| compound | space group | functional | VRH shear modulus G [GPa] | Young's modulus (Voigt–Reuss–Hill average) [GPa] | C11 [GPa] | C12 [GPa] | C13 [GPa] | C33 [GPa] |
|---|---|---|---|---|---|---|---|---|
| Co3FeSi4 | #146 | MACE-MPA-0 (machine-learned potential) | 135.7 | 342.2 | 418.8 | 149.0 | 147.7 | 419.1 |
| AsMnPTi | #156 | MACE-MPA-0 (machine-learned potential) | 54.28 | 126.2 | 99.58 | 15.13 | 60.89 | 132.5 |